formula, system, method, remark, result
Al substituting for Cu at the coincidence interface of Al-terminated θ-CuAl2(001) with N-terminated WC-type TaN(0001), "replacing the most compressed Cu, coverage one antisite atom per 1.08 nm², 3:15 matching of surface cells, rotation 15°, TaN strain 0.1% and -3.7%", DFT (r2SCAN), "not checked against measurements; an idealized interface, with no sites tried inside the TaN", segregation energy relative to a substitutional site in bulk CuAl₂ (negative = favorable segregation) -0.14 eV
Mn substituting for Al at the coincidence interface of Al-terminated θ-CuAl2(001) with Ti(0001), "one solute atom per 1.08 nm², matched at 3:15 surface cells, rotated by 15°, Ti strained by 0.1% and -3.6%", DFT-PBEsol, "not checked against measurements; an idealized interface, with no sites tried inside the Ti; the partner has distorted; the interface was relaxed in a higher electronic state", "ΔE_seg for the lowest-energy segregation site, bulk CuAl₂ substitutional reference (negative = attractive) -0.11 eV"
Ge replacing Cu at the (112)[11̄0] STGB in θ-CuAl₂, area per solute atom of 0.83 nm², RPBE, not checked against measurements, "ΔE_seg for the lowest-energy segregation site, bulk CuAl₂ substitutional reference (negative = attractive) -0.02 eV"
Co substituting for Cu at the coincidence interface of Al-terminated θ-CuAl2(001) with O-terminated α-quartz SiO2(0001), "one solute atom per 1.08 nm², matched at 3:5 surface cells, rotated by 15°, SiO2 strained by 3.5% and -0.4%", DFT (r2SCAN), "not checked against measurements; an idealized interface, with no sites tried inside the SiO2; the partner has distorted", "ΔE_seg for the lowest-energy segregation site, bulk CuAl₂ substitutional reference (negative = attractive) -0.44 eV"